According to r2SCAN+rVV10, the PtSi(101) (Pnma)/ScGe(111) (Cmcm) interface has a W_sep of 2.53 J/m^2, a shortest interatomic distance across the interface of 2.41 Å and a Φ(PtSi) − Φ(ScGe) of 0.906 eV. At the r2SCAN+rVV10 level, the Nb(110) (Im-3m)/TeO3(11-20) (R-3c) interface (remark: this method failed a lab check: work of separation) shows a W_sep of 6.52 J/m^2. According to r2SCAN+rVV10, P21/c ZnAs2(100) on Fdd2 Sr3P4(010) has a W_sep of 0.741 J/m^2, a shortest interatomic distance across the interface of 2.32 Å and a potential step due to the interface dipole of 1.13 eV. At the r2SCAN+rVV10 level, the YF3(101) (Pnma)/NdNbO4(22-1) (C2/c) interface shows a W_sep of 1.51 J/m^2, a shortest interatomic distance across the interface of 2.20 Å and a potential step due to the interface dipole of 0.187 eV. According to r2SCAN+rVV10, the Pm(0001) (P63/mmc)/Al(111) (Fm-3m) interface has a W_sep of 2.43 J/m^2, a shortest interatomic distance across the interface of 2.92 Å and a Φ(Pm) − Φ(Al) of -0.766 eV. At the r2SCAN+rVV10 level, I4/mmm K2HgO2(001) on C2221 Y3TaO7(010) shows a W_sep of 0.721 J/m^2, a shortest interatomic distance across the interface of 2.19 Å and a potential step due to the interface dipole of -3.19 eV. According to r2SCAN+rVV10, F-43m ZnSe(110) on Pm-3m SrTiO3(110) has a W_sep of 1.04 J/m^2, a shortest interatomic distance across the interface of 2.01 Å and a potential step due to the interface dipole of 1.57 eV. According to r2SCAN+rVV10, the Mn3Ga(001) (I4/mmm)/Cu(100) (Fm-3m) interface has a W_sep of 3.03 J/m^2, a shortest interatomic distance across the interface of 2.39 Å and a Φ(Mn3Ga) − Φ(Cu) of -0.488 eV. At the r2SCAN+rVV10 level, the TaN(100) (Fm-3m)/HfN(100) (Fm-3m) interface shows a W_sep of 3.96 J/m^2, a shortest interatomic distance across the interface of 2.15 Å and a Φ(TaN) − Φ(HfN) of 0.938 eV. According to r2SCAN+rVV10, the AgScO2(0001) (R-3m)/AlInN2(110) (Pmc21) [wurtzite (10-10)] interface, fit 2 has a W_sep of 2.06 J/m^2, a shortest interatomic distance across the interface of 2.11 Å and a potential step due to the interface dipole of -0.857 eV. At the r2SCAN+rVV10 level, the Hf3Te2(001) (I4/mmm)/FeS2(100) (Pa-3) interface (remark: this method failed a lab check: work of separation) shows a W_sep of 0.884 J/m^2. At the r2SCAN+rVV10 level, R-3m PdCoO2(0001) on Fm-3m HfB12(110) shows a W_sep of 5.19 J/m^2, a shortest interatomic distance across the interface of 2.03 Å and a Φ(PdCoO2) − Φ(HfB12) of 0.0146 eV. According to r2SCAN+rVV10, P-4m2 InGaAs2(001) [zincblende (100)] on Fm-3m NdN(100) has a W_sep of 1.11 J/m^2, a shortest interatomic distance across the interface of 1.96 Å and a potential step due to the interface dipole of 1.95 eV. According to r2SCAN+rVV10, the Ti3SiC2(10-12) (P63/mmc)/TiC(100) (Fm-3m) interface has a W_sep of 3.11 J/m^2, a shortest interatomic distance across the interface of 1.94 Å and a Φ(Ti3SiC2) − Φ(TiC) of 0.0550 eV. According to r2SCAN+rVV10, the YSi(010) (Cmcm)/Ir(110) (Fm-3m) interface has a W_sep of 4.97 J/m^2, a shortest interatomic distance across the interface of 2.45 Å and a Φ(YSi) − Φ(Ir) of -2.53 eV. According to r2SCAN+rVV10, the Al(100) (Fm-3m)/WO3(001) (P4/nmm) interface (remark: this method failed a lab check: work of separation) has a W_sep of 1.44 J/m^2.